DFT results

With DFT-PBE, we obtain for NbSiC2 in P63mc (-2.4% uniaxial deformation along [11-20]) a unit-cell edge length a of 3.217 angstrom, a lattice parameter c of 11.12 angstrom, a D_calc of 4.904 g/cc, an average nearest-neighbor distance of 1.954 angstrom, a shortest Si–X distance (X in the first shell) of 1.906 angstrom and a longest Si bond length in the first coordination shell of 1.958 angstrom.

With DFT-PBE, we obtain for HfTiSi4 in Amm2 a unit-cell edge length a of 3.616 angstrom, a b of 3.612 angstrom, a lattice parameter c of 14.13 angstrom, a D_calc of 6.093 g/cc, an average nearest-neighbor distance of 2.537 angstrom and a shortest Ti–X distance (X in the first shell) of 2.615 angstrom.

With DFT-PBE, we obtain for Co2PBr in P-6m2 (biaxially strained by -0.5% in the (0001) plane) a unit-cell edge length a of 3.243 angstrom, a lattice parameter c of 6.319 angstrom, a D_calc of 6.599 g/cc, an average nearest-neighbor distance of 2.348 angstrom, a shortest Br–X distance (X in the first shell) of 2.701 angstrom and a longest Br bond length in the first coordination shell of 2.701 angstrom.

Calculations on Zn2SO4 in P2/c (biaxially strained by -1.5% in the (001) plane) with PBE+D3(BJ) yield a unit-cell edge length a of 5.435 angstrom, a b of 4.337 angstrom, a lattice parameter c of 8.293 angstrom, a D_calc of 3.858 g/cc, an average nearest-neighbor distance of 1.666 angstrom and a shortest O–X distance (X in the first shell) of 1.476 angstrom.

With DFT-PBEsol, we obtain for CaHg2Sb2 in I4/mmm (remark: doubtful) a unit-cell edge length a of 4.180 angstrom, a lattice parameter c of 15.98 angstrom, an average nearest-neighbor distance of 2.975 angstrom, a shortest Ca–X distance (X in the first shell) of 3.279 angstrom and a longest Ca bond length in the first coordination shell of 3.279 angstrom.

With DFT-PBEsol, we obtain for Sn4Ge9Si3 in P3m1 a unit-cell edge length a of 4.132 angstrom, a lattice parameter c of 27.11 angstrom, a D_calc of 5.023 g/cc and an average nearest-neighbor distance of 2.471 angstrom.

With DFT-PBE, we obtain for Si8C7Ge in Pm (biaxially strained by +1% in the (001) plane) a unit-cell edge length a of 5.630 angstrom, a b of 3.185 angstrom, a lattice parameter c of 10.57 angstrom, a D_calc of 3.343 g/cc, an average nearest-neighbor distance of 1.934 angstrom and a shortest Ge–X distance (X in the first shell) of 2.221 angstrom.

With DFT-PBE, we obtain for Zr3TaFe2B in Fd-3m a unit-cell edge length a of 12.32 angstrom.

Calculations on In2AlAs3 in I-4m2 with DFT-PBE yield a unit-cell edge length a of 4.260 angstrom, a lattice parameter c of 18.13 angstrom, a D_calc of 4.860 g/cc and an average nearest-neighbor distance of 2.587 angstrom.

Calculations on ScCu2InO4 in C2/m (biaxially strained by -4.5% in the (010) plane) with DFT-PBEsol yield a unit-cell edge length a of 11.11 angstrom, a b of 3.407 angstrom, a lattice parameter c of 5.397 angstrom, a D_calc of 5.782 g/cc, an average nearest-neighbor distance of 1.855 angstrom and a shortest In–X distance (X in the first shell) of 2.110 angstrom.

With DFT-PBE, we obtain for anatase TiO2 in I41/amd a unit-cell edge length a of 3.803 angstrom, a lattice parameter c of 9.713 angstrom, a D_calc of 3.777 g/cc, an average nearest-neighbor distance of 1.948 angstrom, a shortest O–X distance (X in the first shell) of 1.948 angstrom and a longest O bond length in the first coordination shell of 2.005 angstrom. Measurements on it find a = 3.785, c = 9.514 Å (anatase) and a density of 3.84 g/cm³ (anatase).

With DFT-PBE, we obtain for Lu4CoGe12 in Im-3m a unit-cell edge length a of 8.654 angstrom.

With DFT-PBEsol, we obtain for GeSi2 in Cm (+2% uniaxial deformation along [100]) a unit-cell edge length a of 14.77 angstrom, a b of 3.880 angstrom, a lattice parameter c of 9.236 angstrom, a D_calc of 3.364 g/cc, an average nearest-neighbor distance of 2.374 angstrom and a shortest Ge–X distance (X in the first shell) of 2.396 angstrom.

Calculations on Sc2Ge2Te5 in P-3m1 with rVV10 yield a unit-cell edge length a of 4.235 angstrom, a lattice parameter c of 17.25 angstrom, a D_calc of 5.413 g/cc and an average nearest-neighbor distance of 2.957 angstrom.

With DFT (r2SCAN), we obtain for InGa2AlSb4 in Pmm2 (at 2 gigapascals) a unit-cell edge length a of 4.363 angstrom, a b of 4.367 angstrom, a lattice parameter c of 12.36 angstrom, a D_calc of 5.419 g/cc, an average nearest-neighbor distance of 2.656 angstrom and a shortest Ga–X distance (X in the first shell) of 2.636 angstrom.

Calculations on a two-dimensional crystal of ordered Sn0.5Ge0.5Se2 with DFT-PBEsol yield a unit-cell edge length a of 3.689 angstrom, a b of 6.404 angstrom, an average nearest-neighbor distance of 2.593 angstrom and a z_max − z_min of the atomic positions of 3.127 angstrom.